Simulation summary

## KLaTiNbO6 [#216]
DFT-PBE results
remark: doubtful: it includes the strain energy of another functional's geometry
E_form: -2.9 eV atom⁻¹